* regular Si–N bond, near-interface, Si₃N₄ on Al₀.₂₅Ga₀.₇₅N polar faces, 1.1 Å into the amorphous Si3N4 from interface 2, the N face, (000-1), of Al0.25Ga0.75N against Si3N4, total charge 0, reaction: Si-N + H2O → Si-OH + H-N: HSE06 (remark: one path at one site in one model; the bonds that change differ from those named; an end point may not be fully relaxed; may include a change elsewhere in the stack; not checked against measurements) E_IS relative to neutral site + H₂O(g) 0.10 eV